{"compound": "Pd3Pt on Rh(111) at 50 °C and −1.7% strain", "method": "RPBE adsorption energies and vibrations in a desorption rate by detailed balance", "temperature for thermal desorption [K]": 324}